First-principles data

We ran PBEsol ΔSCF on r²SCAN geometries on interstitial Hf in monoclinic HfO2 (P21/c) (charge +2, atom: Hf with 7 O at 2.11 to 2.47 Å and 2 Hf at 2.55 to 2.78 Å, part of the defect) (remark: such values missed their lab check, which had only other elements; the frozen core may make Hf's shifts 10 to 20% too large) and found that its core-level Hf 4f binding-energy shift (relative to the perfect crystal) is -1.21 eV.

When a Si DB backed by three N atoms near the interface of Si3N4 with the polar faces of GaN (1.0 Å into the amorphous Si3N4 from interface 2, the N face, (000-1), of GaN against Si3N4, total charge 0, reaction: Si• + HF → Si-F + H) is calculated with r²SCAN+rVV10 (remark: one path at one site in one model; the released atom ends up bonded, not free; not checked against measurements), the energy of the initial state relative to the neutral dangling bond alone and HF in the gas is -0.51 eV, the energy of the transition state relative to the neutral dangling bond alone and HF in the gas is -0.24 eV and the reaction energy from separated reactants to separated products is -0.87 eV.

We ran rev-vdW-DF2 on TiBr4* on Si-terminated TiSi(210) (cell axes b < c < a) and found that its zero-point energy change on adsorption is 0.01 eV, its net Bader charge on the adsorbate is -0.88 e, its work function change on adsorption (one adsorbate per 0.97 nm²) is 0.37 eV and its highest harmonic wavenumber of the adsorbate is 269 cm-1.

We ran RPBE on rescaled rev-vdW-DF2 geometries on Br in place of one Pd atom 1.9 Å below the Pd(100) surface (Br relaxes off the site) (remark: the same calculation in rev-vdW-DF2 missed its lab check on pure metals; metastable, as the impurity lies over 1 eV lower away from the site) and found that its substitution energy (Br taken from gaseous HBr minus ½ H2, Pd returned to solid Pd) is 1.47 eV and its segregation energy (from the like site 3.9 Å deep, negative if this site is favored) is -0.42 eV.

We ran harmonic transition-state theory on rev-vdW-DF2 on the reaction Me-amd* → CH3NC(CH3)NCH2* + H* on Ni(111) (Me-amd: N,N'-dimethylacetamidinate) (remark: this method missed its lab check on barriers) and found that its log10 of the forward rate constant in s⁻¹ (200 °C) is 8.7, its log10 of the forward rate constant in s⁻¹ (300 °C) is 9.5, its log10 of the forward rate constant in s⁻¹ (400 °C) is 10.1 and its log10 of the backward rate constant in s⁻¹ (300 °C, per site at unit coverages) is 6.8.

We ran harmonic transition-state theory on RPBE//rev-vdW-DF2 on the reaction Mo(CH3NCH2)* → Mo* + CH3NCH2* on Mo/N-terminated β-Mo2N(001) (remark: the barrier may be too low, as DFT didn't follow the whole path) and found that its log10 of the forward rate constant in s⁻¹ (200 °C) is 6.7, its log10 of the forward rate constant in s⁻¹ (300 °C) is 7.9, its log10 of the forward rate constant in s⁻¹ (400 °C) is 8.8 and its log10 of the backward rate constant in s⁻¹ (300 °C, per site at unit coverages) is 8.5.

We ran HSE06 hybrid DFT on the O_i–Vac_Si complex in 4H-silicon carbide (P63mc) (4H polytype, charge -1, spin 1/2, on the hexagonal site of Si, about Cs symmetry, nucleus: O with 2 C at 1.51 Å, part of the defect, 2.38 Å from the atom with the most spin) and found that its principal ¹⁷O hyperfine value (smallest in size) is -87.8 MHz, its principal ¹⁷O hyperfine value (middle in size) is -89.8 MHz, its principal ¹⁷O hyperfine value (largest in size) is -107 MHz and its core-polarization part of the isotropic ¹⁷O hyperfine coupling is 3.37 MHz.

When Gd-doped layered hexagonal Ga0.75Sc0.25N (16.7% of cation sites, layers held flat) (unstressed, disorder represented by a single Ga28Sc12Gd8N48 quasirandom cell) is calculated with DFT (PBEsol) (remark: not checked against measurements), the lattice constant a is 3.538 Å and the lattice constant c is 4.659 Å.

We ran HSE06 hybrid DFT on interstitial Mo in AlSb (F-43m) (remark: a lower state may be missing; spin-orbit coupling matters here, and is left out; less sure for a partly filled d or f shell; a charge may not be stable; this method missed its lab check) and found that its transition level above valence band (+2/+1) is 0.07 eV and its transition level below conduction band (+2/+1) is 1.68 eV.

When a Hf atom (in HfI3; bonded to 3 I, and to 3 Ir of the surface) of reacted HfI4 (split into HfI3 (on Ir) and I (on Ir)) on Ir(111) (clean surface) (surface coverage 0.98 nm⁻²) is calculated with RPBE ΔSCF on r²SCAN+rVV10 geometries (remark: its lab check passed, but had no case like this; its calibration, in a metal, may not carry over; other products may be lower; less sure for a transition metal in a compound), the core-level Hf 4f7/2 binding energy (from the Fermi level, calibrated to one measured line) is 15.30 eV.

We ran r²SCAN+rVV10 on a polar o-phase (Pca21) ZrO2 (111) film with 5 layers of metal ions and vacuum on both sides (polar axis along c, 1×2 cell, F⁻ adsorption on the positive face and F-for-O substitution on the negative face, 1 of each per 92 Å² cell) (remark: not checked against measurements) and found that its mean bond length of O bound to 4 cations (at the polarization's negative face) is 2.20 Å and its mean Bader charge of O bound to 4 cations (at the polarization's negative face) is -1.34 e.

When adsorbed SiH3 on the (10-15) surface of ruthenium (surface cell area 1.35 nm²) is calculated with RPBE//rev-vdW-DF2 (remark: at best metastable in rev-vdW-DF2), the mean formation energy per adsorbate (0.7 per nm², against SiH4(g) and H2(g)) is -1.87 eV, the mean formation energy per adsorbate (5.2 per nm², against SiH4(g) and H2(g)) is -1.65 eV and the mean formation energy per adsorbate (5.9 per nm², against SiH4(g) and H2(g)) is -1.58 eV.

When the aqueous reaction H2O + [SiH2(BH3)(SiH2OH)]⁻ → SiH2(OH)2 + [SiH3(BH3)]⁻ (undissociated molecules at 1 mol/L in pure water, no explicit solvent) is calculated with r²SCAN-D4/SMD//B3LYP-D4 (remark: checked against only a few measurements), the Gibbs energy of reaction at 25 °C is -106.9 kJ/mol.

When the gas-phase ion-pair formation e⁻ + SiF2 → SiF⁺ + F⁻ + e⁻ is calculated with CCSD(T)//ωB97X-D3(BJ) (remark: not checked against measurements), the thermochemical threshold energy at 0 K is 10.63 eV.

We ran ωB97M-V without VV10//ωB97X-D3(BJ) on gaseous Te(SiH3)Cl (name: chloro(silyl)tellurium) (remark: not checked against measurements) and found that its mean static electronic polarizability is 12.6 Å³.

We ran r²SCAN+rVV10//rev-vdW-DF2 on the reaction SiClN(C(CH3)(NCH(CH3)2))(CH(CH3)2)* → SiN(C(CH3)(NCH(CH3)2))(CH(CH3)2)* + Cl* on Si-terminated CoSi2(111) (remark: the same calculation in rev-vdW-DF2 missed its lab check; the saddle is mainly another motion than the bond's breaking) and found that its activation barrier from the adsorbed reactant is 0.88 eV.